First-principles data

With GGA-PBEsol, we obtain for GeSi2C3 (space group I-4m2) (on the lattice of PbSi2C3) a compression modulus of 108 GPa.
With SevenNet-l3i5 (machine-learned potential), we obtain for Pd$_{2}$SbHg (space group Fm-3m) a compression modulus of 112 GPa.